| crystal | space group | system | functional | density of states within about 0.4 eV of the Fermi energy [states/eV per atom] | elastic strain energy [meV atom⁻¹] | mean in-plane stress (negative in compression) [GPa] |
|---|---|---|---|---|---|---|
| ZrNbSe3Te | Pm | -3% biaxial strain in the (001) plane | rVV10 | 0.524 | 18.24 | -3.947 |